Calculated properties

ωB97X-D3(BJ) predicts that the reactant complex of the gas-phase protolysis Sc(acac)3 + HI → Sc(acac)2I + Hacac (singlet; Hacac: acetylacetone (enol), acac: acetylacetonate) has a scandium–oxygen distance for the bond that the reaction cleaves of 2.11 Å, a Sc–O Mayer BO (bond cleaved in the reaction) of 0.64, a hydrogen–iodine distance for the bond that the reaction cleaves of 2.06 Å, a H–I Mayer BO (bond cleaved in the reaction) of 0.50, a distance between the Sc and I atoms that become bonded in the reaction of 4.56 Å and a Sc–I Mayer BO (bond made in the reaction) of 0.00.

B3LYP-D4/C-PCM gives the second intermediate of Sc-O bond breaking in the aqueous etching of Sc2O3 by H3PO4 (modeled with the Sc(OH)F(H2O)-OSc(OH)2(H2O) cluster) (3 further explicit waters, etchant at 1 mol/L, a path on which the metal first binds the new group; at this point: with the bond whole and a new group other than water on the metal) a scandium–oxygen separation along the bond to the leaving group of 2.092 Å.